First-principles data

Si–O bond cleavage in Si(CH2Cl)(CH3)2-OSiH3 (silylated oxide or low-k film cluster model) by HF2⁻ in aqueous solution (explicit solvation by 3 further H2O, 1 mol dm⁻³ etchant, by an associative mechanism) was studied in PBE0-D3(BJ)/SMD//B3LYP-D4 (remark: this method missed its lab check; in ωB97M-V/SMD it lies below a neighboring minimum, so is no barrier from that side), where its G(TS2) − G(separated reactants) for Si–O bond breaking with H transfer at 25 °C equals 79.4 kJ mol⁻¹. Within LAK on r²SCAN geometries, an O atom (bonded to 1 In and 3 Zn; 3.21 Å from the defect) at an O vacancy holding one H (charge +1; as H on metal; the missing O was bonded to 3 In and 1 Zn; nearest metals In at 2.1 Å, In at 2.2 Å, In at 2.6 Å, Zn at 3.3 Å and In at 3.4 Å) in amorphous In-Zn-O with In:Zn = 5:1 (remark: such values missed their lab check; a learned potential made the glass) is found to have a ¹⁷O C_Q of 2.83 MHz. Within DD-PBE0 on HSE06 geometries, the Li–Ag complex (Li_i–Ag_Zn) in wurtzite zinc oxide (q = +1, S = 1/2, approximate Cs symmetry) is found to have a N↑ − N↓ summed over all Ag atoms of 0.41 electrons, a N↑ − N↓ summed over all Li atoms of 0.00 electrons, a N↑ − N↓ summed over all O atoms of 0.57 electrons and a N↑ − N↓ summed over all Zn atoms of 0.03 electrons. the reaction of adsorbed RhCl(PF3)2 with adsorbed B to give adsorbed Rh(PF3)2 and adsorbed BCl on Rh(111) pre-covered with 23.5 B atoms per nm² (periodic surface cell of 1.57 square nanometres) was studied in r²SCAN+rVV10//rev-vdW-DF2 (remark: the same calculation in rev-vdW-DF2 missed its lab check on clean surfaces' barriers; the surface itself rearranges; a bond is so stretched that an adsorbate may be little more than its pieces; the layer rearranges into a higher form than its reference, and a lower one may exist; it may split as it lands; the layer has a lower arrangement that the search missed; the barrier may be far too high, as the path may not begin at the reactant's lowest pose; the search may have missed a lower arrangement of the layer; the slab's lower magnetic state isn't used), where its E_act vs. separately adsorbed reactants equals 1.26 eV.